Q: What does DFT (r2SCAN) give for Ni2 Sn1 Ta1 [Fm-3m, no. 225]?
A: The electronic density of states near the Fermi level (within about 0.2 eV) is 0.415 states/eV per atom and the Fermi-surface average of v_F is 5.057 10⁵ m/s.

Q: What does MS-B86bl give for AlNiP [P63/mmc]?
A: The E_f is -0.26 eV per atom.